First-principles data

We ran LDA on monoclinic FeSTe (001) (P2<sub>1</sub>/c) (8.9 Å thick film) (remark: doubtful) and found that its work function Φ is 4.9 eV.

We ran LDA (VWN) on Nb (311) (5.5 Å thick film) and found that its electronic density of states near the Fermi level (within about 0.2 eV) is 1.452 states/eV per atom.

When L10 GaMn (110) (7.5 Å thick film) is calculated with PW91, the total magnetic moment per atom is 1.2 Bohr magnetons per atom.

When a neutral magnesium vacancy (V<sub>Mg</sub>) in monoclinic MgO<sub>4</sub>Zn<sub>3</sub> (Pm) (32-site supercell) is calculated with GGA-PBE, the net μ<sub>spin</sub> per cell is 1.989 μ_B and the highest spin magnetic moment among all atomic sites is 0.255 μ_B.

We ran r²SCAN on chlorine replacing oxygen (Cl<sub>O</sub>) (next to 2 Cd and 4 Mg) in tetragonal CdMg<sub>2</sub>O<sub>4</sub>Zn (P4/mmm) (1 out of 16) and found that its substitution energy is 4.5 eV.

We ran GGA-PBE on the (100) surface of GeZrO4 (Cmmm) (6.5 Å film) (remark: doubtful: it includes the strain energy of another functional's geometry) and found that its γ<sub>surf</sub> is 0.5 J/m².

We ran LDA on cubic Si<sub>2</sub>Sr (001) (4.9 Å thick film) and found that its work function Φ is 3.1 eV.

When beta-Ga<sub>2</sub>O<sub>3</sub> (100) (C2/m) (17.9 Å thick film) is calculated with GGA-PBE (remark: doubtful: it includes the strain energy of another functional's geometry), the γ<sub>surf</sub> is 0.4 J/m².